- substitutional Mg at the Mo site 4.6 Å below the Si-terminated (10-11) surface of hexagonal MoSi2: rev-vdW-DF2 (remark: this method missed its lab check on pure metals) substitution energy E_sub (Mg on the Mo site, elemental solid reference states) 2.56 eV
- near-interface V_O, SiO2 on the polar faces of GaN, interface 2, GaN (000-1) (N face)/amorphous SiO2, d = 1.4 Å into the SiO2: TASK (remark: one site in one model; includes a wider rearrangement of the stack; the same calculation in HSE06 missed its lab check) Fermi level position above the GaN VBM where the stable charge state changes between +2 and 0 2.19 eV
- Ge (space group Fd-3m), Ga on Ge's site at the 90° Shockley partial, Burgers vector 1/6⟨112⟩, line along ⟨110⟩, glide plane (111), core structure: glide set, with the single-period reconstruction, one defect per 16.1 Å of line: r²SCAN nearest-neighbour distance of Ga in the bulk, charge state -1 2.43 Å, q_Löwdin(Ga), bulk, defect charge -1 -0.12 e
- O₂Ge≡Ge• centre near the GeO2/Ge(001) interface, model 2, 1.1 Å into the amorphous GeO2 from interface 1, total charge 0, reaction: Ge-H + H′2 → Ge-H′ + HH′: r2SCAN + harmonic transition-state theory (remark: one path at one site in one model; only H's modes are counted; no tunnelling; not checked against measurements) k_f,H/k_f,D at 125 °C 2.6, k_f,H/k_f,D at 400 °C 2.3, ratio of reverse rate constants for H and D, k_r(H)/k_r(D), at 125 °C 3.1, ratio of reverse rate constants for H and D, k_r(H)/k_r(D), at 400 °C 2.4
- transition state of the gas-phase protolysis Si(CH3)(N(CH3)2)(NH2)2 + NH3 → Si(N(CH3)2)(NH2)3 + CH4, singlet-state reaction: ωB97X-D3(BJ) imaginary frequency ν‡ (absolute value) 1185 cm⁻¹, Si–H distance for the extra bond between the two reactants 1.94 Å, Mayer bond order of the additional Si–H bond between the two reactants 0.15, overall charge on the first reactant's atoms by Hirshfeld (stockholder) partitioning -0.20 e
- NH3-promoted aqueous Ge-Ge hydrolysis in germanium modeled as the GeH(GeH3)2-GeH3 cluster, 3 more waters included explicitly, 1 mol dm⁻³ etchant, proceeds directly with no adduct: PBE0-D3(BJ)/SMD//B3LYP-D4 (remark: this method missed its lab check; ωB97M-V's barriers for Ge and SiGe are far above those from measured etch rates) Gibbs free energy of activation ΔG‡ at 25 °C for the greatest climb from the reactants or any previously reached minimum 135.4 kJ/mol, log10 of the reaction rate per bond in 1/s from the Eyring equation at 25 °C with 1 M etchant -10.9
- wurtzite AlN (space group P63mc), interstitial N next to interstitial N, charge +1, spin 1/2, about C1 symmetry, nucleus: Al with 4 N at 1.87 to 1.88 Å, 2.66 Å from the atom with the most spin: HSE06 ²⁷Al quadrupolar coupling constant 5.07 MHz, EFG asymmetry parameter η 0.85, atomic spin population (Voronoi partitioning) 0.006 electrons, s contribution to the site's PAW-sphere spin magnetisation 0.002 electrons, net p-electron spin within the atom's projector augmented-wave sphere 0.003 electrons, d-orbital spin population in the atom's PAW sphere 0.002 electrons
- clausthalite (lead monoselenide), Mn_Pb defect: HSE06 nearest-neighbour Mn–Se distance, charge state 0 2.71 Å, Mn dopant offset from the lattice site at q = 0 0.04 Å
- pristine (0001) facet of Co, ordered monolayer of the alcohol C18H38O (R-OH → RO* + ½ H2, R = octadecyl): BEEF-vdW on rev-vdW-DF2 geometries (remark: not checked against measurements; a small difference, which magnifies errors) energy change per molecule added on taking the packing density from 3.81 to 4.76 per nm² (negative if energy is released) -0.6 eV, energy change per molecule added on taking the packing density from 4.76 to 5.44 per nm² (negative if energy is released) -0.4 eV
- red copper oxide (space group Pn-3m), V_Cu-H_i associate, charge 0, C3v symmetry, local vibrational mode: the highest of 5, mainly a stretch of O-H: r²SCAN (remark: may depend on the cell's size and k-points) change in harmonic wavenumber upon deuteration at the defect's H site -651.7 cm⁻¹, harmonic H/D frequency ratio with the defect's H replaced by D 1.359, ¹⁶O → ¹⁸O isotope shift of the harmonic frequency for an O atom 1.03 Å from the defect H atom -10.7 cm⁻¹
- freestanding (011)-oriented ZrO2 thin film 8 cation layers thick, cut from the ferroelectric orthorhombic Pca2_1 phase, polar c axis, coverage of 3 HCl per 38 Å² on each face: r2SCAN+rVV10 (remark: not checked against measurements; it may have no barrier to the lower form; sensitive to the arrangement of H; only metastable; the k-mesh can miss a band edge) P− surface electron affinity 4.60 eV
- hydroxylated (0001) slab of wurtzite ZnO (bridging OH: 5.6 nm⁻²), surface Zn atom (bonded to 3 O, and to Cl of the adsorbate; 1.3 Å below the adsorbate-free surface's top heavy atom) beside reacted SiH2Cl2 (split into ClH2Si (on O) and Cl (on Zn)), adsorbate coverage of 0.92 per nm²: PBEsol ΔSCF on r2SCAN+rVV10 geometries (remark: its lab check passed, but had no case like this; the slab has an unscreened polarization field; the slab's own field lowers the top's lines by roughly 0.2 eV against the substrate's; its calibration, in a metal, may not carry over; other products may be lower) E_B(Zn 2p3/2) (adsorbate-free surface E_vac = 0, calibrated to one experimental line) 1024.37 eV
- reaction SiN(C(CH3)(NCH3))(CH3)* → Me-amd* + Si* on Co/Si-terminated CoSi2(110), Me-amd: N,N'-dimethylacetamidinate: rev-vdW-DF2 (remark: this method missed its lab check) E_a from the adsorbed reactant 0.66 eV
- tungsten hemicarbide (space group P-31m), N_i defect, energetically most favorable site, N supplied by NH3 precursor, H2 given off: RPBE on rescaled r2SCAN geometries (remark: not checked against measurements; the lowest interstitial has a host atom off its site, which may take a high barrier to reach; in the undisturbed crystal it would dissolve less, bind to vacancies more strongly and perhaps move faster) dissolution energy neglecting zero-point vibrations 2.25 eV, energy of solution corrected for zero-point vibrations using r2SCAN frequencies 1.84 eV
- 4H-carborundum, B_C-Mg_Si associate, energetically preferred configuration in each charge state: HSE06 (remark: the pair may not be bound; not checked against measurements) (-2/-3) charge transition level above the VBM at -1.5% hydrostatic volume change 3.045 eV, (-2/-3) charge transition level above the VBM at +1.5% hydrostatic volume change 3.014 eV, Fermi level above E_V at which the stable charge state changes between -2 and -3, with -2% biaxial strain in the (001) plane 2.899 eV, Fermi level above E_V at which the stable charge state changes between -2 and -3, with +2% biaxial strain in the (001) plane 2.955 eV, CTL (-2/-3) from the valence band edge at -1% strain, [100] uniaxial loading, most favourable orientation 2.954 eV, CTL (-2/-3) from the valence band edge at +1% strain, [100] uniaxial loading, most favourable orientation 2.999 eV
- H-terminated Ge(110), reaction H* + H* → H2(g) (recombinative desorption) at two top atoms that face each other across a trough (Ge-H and Sn-H), 1.36 nm² simulation cell: transition-state theory on rev-vdW-DF2//r2SCAN+rVV10 (remark: r2SCAN+rVV10 missed its lab check on barriers) log10 of k in 1/s for the activated step at a temperature of 300 °C 6.1, log10 of k in 1/s for the activated step at a temperature of 400 °C 7.4, log10 of k in 1/s for the activated step at a temperature of 500 °C 8.3
- baddeleyite-type hafnium(IV) oxide, Ca_Hf-Cu_i associate, charge 0, spin 1/2, about C1 symmetry, nucleus: Hf with 7 O at 2.00 to 2.27 Å, 3.74 Å from the atom with the most spin: HSE06 atomic spin population (Voronoi partitioning) 0.003 electrons, d-orbital spin population in the atom's PAW sphere 0.002 electrons
- SiH2F-SiH3 + HF2⁻ + NH4⁺ (aqueous Si–Si cleavage, Si cluster model), with 3 extra water molecules treated explicitly, 1 mol L⁻¹ preassembled etchant, via an associative pathway: ωB97M-V/SMD//B3LYP-D4 (remark: this method missed its lab check) G(product complex) − G(separated reactants) at 25 °C -124.8 kJ/mol
- CH3CH2I* dissociation to CH2CH2I* + H* on CH2CHCH2/Ru(0001) with 2.9 CH2CHCH2 species/nm², periodic surface cell of 1.02 square nanometres: optB88-vdW//rev-vdW-DF2 (remark: not checked against measurements; an adsorbed state may be short-lived) Δ_rE for separately adsorbed species 0.63 eV
- the transition state of the gas-phase protolysis NbF5 + PH3 → Nb(PH2)F4 + HF, singlet path: ωB97X-D3(BJ) interatomic distance R(H-F) of the incipient bond 1.16 Å, Mayer bond order of the forming H-F bond 0.45
- 2H-moly disulfide (space group P63/mmc), C_S-Se_S associate, 2H polytype, at the measured lattice, charge 0, C3v symmetry, local vibrational mode: the 3rd highest of 3, mostly of atoms other than the defect's C, 2-fold degenerate, in a phonon gap: PBEsol (remark: its lab check passed, but had no case like this) wave number within the harmonic approximation 243 cm⁻¹
- surface reaction CH3CH2I* → CH2CH2I* + H* over Ir(111) at a Me-amd coverage of 2.5 per nm², 1.61 nm² cell, Me-amd: N,N'-dimethylacetamidinate: harmonic transition-state theory on rev-vdW-DF2 (remark: this method missed its lab check on clean surfaces' barriers) log10 of the rate constant of the forward reaction in s⁻¹ at 200 °C 5.0, log10 of the rate constant of the forward reaction in s⁻¹ at 300 °C 6.3, log10 of the rate constant of the forward reaction in s⁻¹ at 400 °C 7.2, log10(k_rev/s⁻¹) at 300 °C, per site at unit coverages 5.0, decadic logarithm of the reactive sticking coefficient at 300 °C in the absence of blocking by the layer -3.7
- corundum (aluminum(III) oxide), N_O-Zn_Al associate, charge -1, spin 1/2, about C1 symmetry, nucleus: O with 3 Al at 1.81 to 1.91 Å and 1 Zn at 2.19 Å, 2.67 Å from the atom with the most spin: r2SCAN on HSE06 geometries electric quadrupole interaction constant eQV_zz/h of O-17 2.39 MHz, atomic spin population (Voronoi partitioning) 0.024 electrons
- reaction AlH2(Cp)* → AlH(Cp)* + H* on Al-terminated NiAl(100): r2SCAN+rVV10//rev-vdW-DF2 (remark: the same calculation in rev-vdW-DF2 missed its lab check; an adsorbate's ring lies on the surface, and has nearly left its metal) E_a from the adsorbed reactant 0.74 eV